Computed values

* diamond(111), with one H on each top C atom, after replacing 18.3 H per nm² by Cl, 0.88 nm² slab cell: r2SCAN+rVV10 (remark: a rebuilt layer, which a real surface needn't reach; from a provisional projection) mean ICOHP of the intact back bonds to C before the modification (lifted surface C bonded to 1 Cl of the added atoms) -10.78 eV, mean ICOHP of the intact back bonds to C after the modification (lifted surface C bonded to 1 Cl of the added atoms) -11.40 eV